crystal, space group, case, functional, remark, result
amorphous oxide of Ga and Zn in the atomic ratio 1:5, -, "Ga atom (bonded to 4 O and 1 H; to 5 O without the defect; 1.83 Å from the defect) at an O vacancy holding one H (charge -1; as H on metal; the missing O was bonded to 1 Ga and 3 Zn; nearest metals Zn at 1.6 Å, Zn at 2.2 Å, Zn at 2.2 Å, Ga at 2.3 Å and Zn at 3.3 Å)", r2SCAN, "such values missed their lab check; a learned potential made the glass; it may ionize in a larger cell; metals trap two of the electrons, and in HSE06 such forms are almost never as stable as charge +1", ⁷¹Ga C_Q -15.8 MHz; asymmetry parameter η of the electric field gradient tensor 0.29
4H-SiC, -, "Mg_Si–N_C center, 4H polytype, charge -1, on the Si site with 4 C at 1.88 to 1.89 Å and the C site with 4 Si at 1.88 to 1.90 Å, atom: Si with 1 N at 1.82 Å and 3 C at 1.87 to 1.88 Å, 1.8 Å from the defect", r2SCAN, -, ground-state Bader charge of Si 2.79 e; Bader charge difference Δq of Si (defective minus pristine crystal) 0.05 e
"aqueous reaction In(OH)₂(H₂O)-OSi(OH)₃ + F⁻ (In–O cleavage, In silicate cluster model)", -, "microsolvated by 3 extra waters, 1 mol/L etchant, metal binds the entering ligand first", ωB97M-V/C-PCM//B3LYP-D4, "this method missed its lab check; the metal has fewer neighbors than in many solids, so may react far more easily than its film; the metal may hold too few waters; ωB97M-V's barriers on metals are below measured ones; forms with a further bridge, which can be much lower, were left out", Gibbs free energy barrier at 25 °C (largest rise from the reactants or any preceding minimum) 25.1 kJ/mol; lg(k/s⁻¹) per bond from Eyring theory at 25 °C and c(etchant) = 1 mol/L 8.4
the gas-phase dissociative electron attachment e⁻ + RuH(iPr-amd)(CO)2 → RuH(CO)2 + iPr-amd⁻, -, "iPr-amd: N,N'-diisopropylacetamidinato", r2SCAN-D4//ωB97X-D3(BJ), not checked against measurements, thermodynamic threshold (T = 0 K) 2.44 eV
"hydroxylated anatase TiO2(001), with 4.7 terminal OH per nm²", -, "surface Ti atom (bonded to 6 O; 1.4 Å below the adsorbate-free surface's top heavy atom) beside intact adsorbed HfCl4, coverage 0.78 per nm²", PBEsol ΔSCF on r2SCAN+rVV10 geometries, "its lab check passed, but had no case like this; the real surface's full reconstruction is left out; less sure for a transition metal in a compound", Ti 2p3/2 binding energy shift relative to the substrate peak -0.37 eV
"missing O atom with H added, near the boundary of amorphous ZrO₂ on amorphous Al₂O₃", -, "5.2 Å deep in a-Al₂O₃, measured from interface 1", r2SCAN, one site in one model; shallow levels aren't counted; the passivant doesn't stay bonded at the defect; a nearby site is lower; a lower state of another sort isn't counted; includes a wider rearrangement of the stack; its depth differs with its charge, preferred charge state for a Fermi level at the valence band top of amorphous ZrO₂ 3 e; charge state of lowest formation energy at the conduction band minimum of amorphous ZrO₂ -1 e
a-La₂O₃, -, "reaction La-O + NH3 → La-NH2 + H-O of one molecule with one La-O bond, for a single typical 2.46 Å bond, target La 7-fold coordinated by O, leaving O 4-fold by La at 104°, 106° and 135° to the bond", PBE0-D3(BJ) on r2SCAN+rVV10 geometries, the same calculation in r2SCAN+rVV10 missed its lab check on reaction energies; a learned potential made the glass; other bonds change too; the search is unsure in glasses with a metal; the attacked bond doesn't fully break; includes a lasting rearrangement of the glass, "ΔE_rxn (vs. free molecule + empty glass, negative = favourable) 0.14 eV"
short-circuited LaNiO₃/KNbO₃/LaNiO₃ (001) capacitor with a tetragonal P4mm film and LaO-terminated electrodes, -, "17 cation planes thick, ending in NbO2, cubic perovskite LaNiO3 strained to fit the film, started as one domain, polarity named as it started", RPBE on r2SCAN+rVV10 geometries, "the same calculation in HSE06 missed its lab check; the film split into two opposed domains, so its polarization and field are only means; sensitive to the k-mesh; carriers spilled into the film in r2SCAN+rVV10, so barriers and fields reflect a pinned band edge, not the interface; rough, as the potential in the film isn't linear", electron Schottky barrier height with polarization pointing away from the interface -0.35 eV; electron Schottky barrier height with polarization pointing toward the interface -0.39 eV; Schottky barrier for holes Φ_Bp (P away from the contact) 1.98 eV; p-type SBH (polarization into the interface) 2.02 eV
TaSi₂, P6₂22, "substrate-free layer, 1.75 nm thick, parallel to the (0001) plane, conduction along [112̄0] at 300 K, 8 atomic planes thick", r2SCAN, not checked against measurements, "ballistic conductance per unit width G/W 10.4 G₀/nm; conductance per unit cross-section in the ballistic limit 0.463 ×10¹⁵ S/m²; bulk-normalized ballistic conductance per area 1.24; relative conductivity σ/σ_bulk (constant-τ approximation, same τ for both) 0.916"
"bare tetragonal SrTiO3(001), SrO-ended", -, "ordered monolayer of the thiol C18H38S (R-SH → RS* + H*, R = octadecyl, H* on a surface anion), 3.3 molecules per nm², 1 per cell", BEEF-vdW on rev-vdW-DF2 geometries, this kind of calculation missed its lab check; such changes were mostly too negative, "work function change upon coating (vacuum level shift, no band bending) 2.53 eV"
gaseous ZrCl4(OH2), -, name: aquatetrachlorozirconium, CCSD(T)//ωB97X-D3(BJ), not checked against measurements, vertical ionization potential 11.32 eV; AIE 10.26 eV; EA_v 0.82 eV; adiabatic EA 1.40 eV; vertical electron detachment energy of the anion 2.00 eV
carbon at the Σ19 (116)[11̄0] symmetric tilt boundary of body-centered cubic W, -, one solute per 0.62 nm² of boundary area, RPBE, the same calculation in r2SCAN missed its lab check, "minimum segregation energy over all sites, relative to an interstitial site in bulk W (negative if bound) -2.54 eV"
ZnInGaO₄, R3m, "Ce_Ga center, ordered model, q = +1, n_def = 1×10²⁰ cm⁻³, without phonon-carrier scattering", HSE06 (partly with r2SCAN force constants) + T-matrix and Boltzmann transport, "the same calculation in r2SCAN missed its lab check on dopants that give free carriers; the real, disordered material conducts heat much less well", "average phonon-defect relaxation rate 1/τ at 0.5 THz, mass mismatch only 0.0058 ns⁻¹; average phonon-defect relaxation rate 1/τ at 1 THz, mass mismatch only 0.099 ns⁻¹; average phonon-defect relaxation rate 1/τ at 1.5 THz, mass mismatch only 0.64 ns⁻¹; average phonon-defect relaxation rate 1/τ at 2 THz, mass mismatch only 2.0 ns⁻¹; average phonon-defect relaxation rate 1/τ at 3 THz, mass mismatch only 3.9 ns⁻¹; average phonon-defect relaxation rate 1/τ at 4 THz, mass mismatch only 36 ns⁻¹"
Ge-I, -, "Ta_Ge center, charge state +1, off-site Ta (interstitial–vacancy-like), free-carrier scattering neglected, defect concentration 1×10²⁰ cm⁻³", HSE06 (partly with r2SCAN force constants) + T-matrix and Boltzmann transport, "the same calculation in r2SCAN missed its lab check on dopants that give free carriers; from a small supercell, whose images affect the defect strongly", κ_ph at room temperature for a 20 nm phonon-boundary scattering length 5.15 W/m-K; κ_ph at room temperature for a 100 nm phonon-boundary scattering length 8.42 W/m-K; κ_ph at room temperature for a 1000 nm phonon-boundary scattering length 14.2 W/m-K
N_i migration along the (111) twin boundary of MnP-structure NiSi, -, -, PBEsol, not checked against measurements, E_seg relative to the same defect in bulk NiSi (negative = bound) -1.19 eV
monolayer WSe2 on a polar monolayer of CuBiP2Se6, -, "2×2 on 1×1 cells, the polar layer strained to fit", r2SCAN+rVV10, not checked against measurements, biaxial strain ε applied to the CuBiP₂Se₆ layer 0.74 %; size of the electrostatic potential jump across an isolated CuBiP₂Se₆ layer strained to this lattice 0.281 V; biaxial strain ε applied to the WSe₂ layer 0.00 %
antipolar orthorhombic (Pbca) HfO2 with Y on 9.38% of the cation sites and P on 9.38% of the cation sites, -, "stress-free, one quasi-random Hf26Y3P3O64 cell", r2SCAN+rVV10, not checked against measurements, "energy difference from the monoclinic phase, E − E_monoclinic 44.3 meV per formula unit"
gas-phase ion-pair formation e⁻ + Sb(NEtMe)2(OH) → Sb(NEtMe)2⁺ + OH⁻ + e⁻, -, -, r2SCAN-D4//ωB97X-D3(BJ), not checked against measurements, thermodynamic threshold (T = 0 K) 7.77 eV
silicon-doped GaAlAs₂ (P-4m2) with [Si_Ga] = 1.4×10²¹ cm⁻³ (12.5% of that sublattice), -, "ordered alloy host at its undoped r2SCAN lattice constants, with a periodic neutral impurity array", r2SCAN, the same calculation in HSE06 missed its lab check, "SOC-induced change in the optical effective mass (undoped host, rigid-band approximation, same electron concentration) 0.0 %"
AlN(0001) surface with three F atoms per four surface Al atoms, -, "Si atom (in C3H9Si; bonded to 3 C, and to F of the surface) of reacted SiMe3Cl (split into C3H9Si (on F) and Cl (on Al)), adsorption density 1.00 nm⁻²", PBEsol ΔSCF on r2SCAN+rVV10 geometries, "its lab check passed, but had no case like this; the slab has an unscreened polarization field; the slab's own field lowers the top's lines by roughly 0.55 eV against the substrate's; other products may be lower", "Si 2p3/2 binding energy (referenced to the vacuum level of the adsorbate-free surface, calibrated to one measured line) 107.12 eV"
an O vacancy near the interface of amorphous Al2O3 on β-Ga2O3(-201), -, "3.7 Å into the amorphous Al2O3 from interface 1, at a site bonded to 3 Al", HSE06, one site in one model; one charge is only metastable; a lower structure may be missing; this method missed its lab check; includes rebonding, vertical level above valence band of β-Ga2O3 (charge +1 to +2) 1.81 eV; lattice relaxation energy following the vertical +1 → +2 transition 2.51 eV; mass-weighted distortion ΔQ (+2/+1) 10.6 amu^½ Å
zinc-blende GaP, F-43m, "Ti on Ga's site, charge -1, spin 1, about Td symmetry", DD-PBE0 on HSE06 geometries, -, net spin magnetization summed over all Ga sites 0.22 electrons; net spin magnetization summed over all P sites 0.25 electrons; net spin magnetization summed over all Ti sites 1.53 electrons
the reaction MoH2(cyclo[CCHCHCHCH])(Cp)* → MoH2(Cp)* + cyclo[CCHCHCHCH]* on Si-terminated Mo5Si3(110), -, -, rev-vdW-DF2, -, Mo-C separation at the saddle point for the dissociating bond 2.99 Å; modulus of the imaginary harmonic frequency of the transition structure on a rigid slab 110 cm^-1; transition-state net Bader charge of the adsorbate -1.38 e; ZPE difference between transition state and initial state -0.02 eV
adsorbate-free In₀.₅Ga₀.₅As(110), -, "reaction AsH3(g) → AsH2* + H* (dissociative adsorption; AsH2 goes to the Ga atom and H to the As atom) at two bonded surface atoms (bare Ga and bare As), surface supercell of 1.46 nm²", ωB97M-V//r2SCAN+rVV10, not checked against measurements; one random arrangement of the alloy, "adsorption energy of the reactant before it reacts (negative values mean binding) -0.64 eV; E(product) − E(separated reactants) -0.27 eV; energy change from the separated reactants to the product, at the best site located -0.73 eV"